Simulation summary

r2SCAN+rVV10 gives C$_{11}$H$_{15}$NO$_3$ (P$\bar{1}$) a N 2p PDOS per atom integrated over occupied states of 3.5 and a barycentre of the filled part of the N 2p band referenced to the valence band edge E$_v$ of -5.83 eV. r²SCAN gives scandium gallium oxide (ScGaO$_3$) (Pnma) a Sc 3d PDOS per atom integrated over occupied states of 1.1, a barycentre of the filled part of the Sc 3d band referenced to the valence band edge E$_v$ of -2.27 eV, a Ga 4s PDOS per atom integrated over occupied states of 0.5, a barycentre of the filled part of the Ga 4s band referenced to the valence band edge E$_v$ of -5.61 eV, a Ga 4p PDOS per atom integrated over occupied states of 0.7 and a barycentre of the filled part of the Ga 4p band referenced to the valence band edge E$_v$ of -3.45 eV. r2SCAN+rVV10 gives Y6Ge2Te3S (C2/m) an Y 4d PDOS per atom integrated over occupied states of 2.0, a centroid of the occupied Y 4d PDOS (E$_F$ = 0) of -3.16 eV, a Ge 4s PDOS per atom integrated over occupied states of 1.3, a centroid of the occupied Ge 4s PDOS (E$_F$ = 0) of -8.42 eV, a Ge 4p PDOS per atom integrated over occupied states of 3.3 and a centroid of the occupied Ge 4p PDOS (E$_F$ = 0) of -1.96 eV. r²SCAN predicts that hafnium zirconium arsenide (HfZr$_2$As$_3$) (Immm) has a Hf 5d PDOS per atom integrated over occupied states of 3.0, a Zr 4d PDOS per atom integrated over occupied states of 3.1, a centroid of the occupied Zr 4d PDOS (E$_F$ = 0) of -3.34 eV, an As 4s PDOS per atom integrated over occupied states of 1.5, a centroid of the occupied As 4s PDOS (E$_F$ = 0) of -12.15 eV and an As 4p PDOS per atom integrated over occupied states of 3.8. r2SCAN+rVV10 predicts that potassium sodium bismuth iodide (KNa$_2$BiI$_6$) (C2) has a K 3p PDOS per atom integrated over occupied states of 6.0, a barycentre of the filled part of the K 3p band referenced to the valence band edge E$_v$ of -12.43 eV, a Bi 6s PDOS per atom integrated over occupied states of 2.0, a barycentre of the filled part of the Bi 6s band referenced to the valence band edge E$_v$ of -9.87 eV, a Bi 6p PDOS per atom integrated over occupied states of 2.3 and an I 5p PDOS per atom integrated over occupied states of 5.5. r2SCAN+U gives Ba2BiFeO6 (Fm-3m) a Ba 5p PDOS per atom integrated over occupied states of 5.9, a barycentre of the filled part of the Ba 5p band referenced to the valence band edge E$_v$ of -10.90 eV, a Bi 6s PDOS per atom integrated over occupied states of 1.0, a barycentre of the filled part of the Bi 6s band referenced to the valence band edge E$_v$ of -9.55 eV, a Bi 6p PDOS per atom integrated over occupied states of 1.1 and a barycentre of the filled part of the Bi 6p band referenced to the valence band edge E$_v$ of -4.64 eV. r²SCAN predicts that Ti4SiP (P4/mcc) has a Ti 3d PDOS per atom integrated over occupied states of 3.0, a centroid of the occupied Ti 3d PDOS (E$_F$ = 0) of -1.56 eV, a Si 3p PDOS per atom integrated over occupied states of 3.1, a centroid of the occupied Si 3p PDOS (E$_F$ = 0) of -3.57 eV, a P 3p PDOS per atom integrated over occupied states of 3.7 and a centroid of the occupied P 3p PDOS (E$_F$ = 0) of -4.83 eV. r²SCAN gives Ta3AsS3 (P63/m) a Ta 5d PDOS per atom integrated over occupied states of 4.0, a centroid of the occupied Ta 5d PDOS (E$_F$ = 0) of -3.24 eV, an As 4s PDOS per atom integrated over occupied states of 1.5, a centroid of the occupied As 4s PDOS (E$_F$ = 0) of -12.17 eV, an As 4p PDOS per atom integrated over occupied states of 3.7 and a centroid of the occupied As 4p PDOS (E$_F$ = 0) of -4.12 eV. r²SCAN predicts that FeRhIrAl intermetallic (F$\bar{4}$3m) has an Al 3p PDOS per atom integrated over occupied states of 2.4 and a centroid of the occupied Al 3p PDOS (E$_F$ = 0) of -4.77 eV. r2SCAN+rVV10 predicts that ZrSbS$_4$ (C2/m) has a Zr 4d PDOS per atom integrated over occupied states of 2.6, a Sb 5s PDOS per atom integrated over occupied states of 1.7, a centroid of the occupied Sb 5s PDOS (E$_F$ = 0) of -9.40 eV, a Sb 5p PDOS per atom integrated over occupied states of 2.3, a S 3p PDOS per atom integrated over occupied states of 4.6 and a centroid of the occupied S 3p PDOS (E$_F$ = 0) of -2.83 eV. r²SCAN predicts that Y$_2$Cu$_3$In intermetallic (Fmmm) has an In 5p PDOS per atom integrated over occupied states of 2.8 and a centroid of the occupied In 5p PDOS (E$_F$ = 0) of -2.12 eV. r²SCAN gives Fe3Co (C2/m) a Fe 3d PDOS per atom integrated over occupied states of 6.8, a centroid of the occupied Fe 3d PDOS (E$_F$ = 0) of -2.50 eV, a Co 3d PDOS per atom integrated over occupied states of 7.7 and a centroid of the occupied Co 3d PDOS (E$_F$ = 0) of -2.77 eV. r²SCAN predicts that Nb$_7$Ga$_3$ intermetallic (C2/m) has a Nb 4d PDOS per atom integrated over occupied states of 4.2, a centroid of the occupied Nb 4d PDOS (E$_F$ = 0) of -2.10 eV, a Ga 4s PDOS per atom integrated over occupied states of 1.0, a centroid of the occupied Ga 4s PDOS (E$_F$ = 0) of -7.24 eV, a Ga 4p PDOS per atom integrated over occupied states of 2.3 and a centroid of the occupied Ga 4p PDOS (E$_F$ = 0) of -2.83 eV. r²SCAN predicts that Ta$_2$NbMo$_3$ intermetallic (P4/mmm) has a Ta 5d PDOS per atom integrated over occupied states of 3.9, a centroid of the occupied Ta 5d PDOS (E$_F$ = 0) of -2.07 eV, a Nb 4d PDOS per atom integrated over occupied states of 4.2, a centroid of the occupied Nb 4d PDOS (E$_F$ = 0) of -2.04 eV, a Mo 4d PDOS per atom integrated over occupied states of 5.3 and a centroid of the occupied Mo 4d PDOS (E$_F$ = 0) of -1.98 eV. r²SCAN gives LaMoN3 (Ama2) a N 2p PDOS per atom integrated over occupied states of 3.9 and a barycentre of the filled part of the N 2p band referenced to the valence band edge E$_v$ of -2.30 eV. r2SCAN+rVV10 predicts that Ba$_2$ZnGeO (P2$_1$/m) has a Ba 5p PDOS per atom integrated over occupied states of 5.9, a barycentre of the filled part of the Ba 5p band referenced to the valence band edge E$_v$ of -13.64 eV, a Zn 3d PDOS per atom integrated over occupied states of 9.9, a barycentre of the filled part of the Zn 3d band referenced to the valence band edge E$_v$ of -7.25 eV, a Ge 4s PDOS per atom integrated over occupied states of 1.7 and a barycentre of the filled part of the Ge 4s band referenced to the valence band edge E$_v$ of -7.73 eV. r2SCAN+U gives V4O7F5 (P1) a V 3d PDOS per atom integrated over occupied states of 2.8, a barycentre of the filled part of the V 3d band referenced to the valence band edge E$_v$ of -4.24 eV, an O 2p PDOS per atom integrated over occupied states of 4.6, a barycentre of the filled part of the O 2p band referenced to the valence band edge E$_v$ of -3.31 eV, a F 2p PDOS per atom integrated over occupied states of 5.6 and a barycentre of the filled part of the F 2p band referenced to the valence band edge E$_v$ of -4.52 eV. r2SCAN+rVV10 predicts that C$_{18}$H$_8$O$_2$S$_2$ (P2$_1$/c) has a C 2p PDOS per atom integrated over occupied states of 2.7, a barycentre of the filled part of the C 2p band referenced to the valence band edge E$_v$ of -5.37 eV, a H 1s PDOS per atom integrated over occupied states of 0.7, a barycentre of the filled part of the H 1s band referenced to the valence band edge E$_v$ of -6.88 eV, an O 2p PDOS per atom integrated over occupied states of 4.6 and a barycentre of the filled part of the O 2p band referenced to the valence band edge E$_v$ of -3.66 eV. r2SCAN+U gives CuFe$_2$(PO$_4$)$_3$ (C2/c) an O 2p PDOS per atom integrated over occupied states of 5.1 and a centroid of the occupied O 2p PDOS (E$_F$ = 0) of -2.99 eV. r²SCAN gives V$_3$NiPt$_4$ intermetallic (Pmmm) a V 3d PDOS per atom integrated over occupied states of 3.8, a centroid of the occupied V 3d PDOS (E$_F$ = 0) of -2.15 eV, a Ni 3d PDOS per atom integrated over occupied states of 8.8, a centroid of the occupied Ni 3d PDOS (E$_F$ = 0) of -1.80 eV, a Pt 5d PDOS per atom integrated over occupied states of 8.9 and a centroid of the occupied Pt 5d PDOS (E$_F$ = 0) of -4.29 eV. r²SCAN predicts that Ag$_2$Ga$_3$Sn intermetallic (Cmcm) has an Ag 4d PDOS per atom integrated over occupied states of 9.7, a centroid of the occupied Ag 4d PDOS (E$_F$ = 0) of -5.48 eV, a Ga 4s PDOS per atom integrated over occupied states of 1.3, a centroid of the occupied Ga 4s PDOS (E$_F$ = 0) of -5.86 eV, a Ga 4p PDOS per atom integrated over occupied states of 2.1 and a centroid of the occupied Ga 4p PDOS (E$_F$ = 0) of -3.84 eV. r²SCAN gives Mg$_2$FeCo$_3$ intermetallic (R$\bar{3}$m) a Fe 3d PDOS per atom integrated over occupied states of 6.8, a centroid of the occupied Fe 3d PDOS (E$_F$ = 0) of -2.88 eV, a Co 3d PDOS per atom integrated over occupied states of 7.9 and a centroid of the occupied Co 3d PDOS (E$_F$ = 0) of -2.60 eV. r2SCAN+U gives strontium lead manganese oxide (Sr$_2$PbMnO$_6$) (P2$_1$/c) an O 2p PDOS per atom integrated over occupied states of 5.1 and a barycentre of the filled part of the O 2p band referenced to the valence band edge E$_v$ of -1.65 eV. r2SCAN+U+rVV10 gives Hg$_3$VO$_2$F$_6$ (C2/m) a F 2p PDOS per atom integrated over occupied states of 5.6 and a barycentre of the filled part of the F 2p band referenced to the valence band edge E$_v$ of -4.15 eV.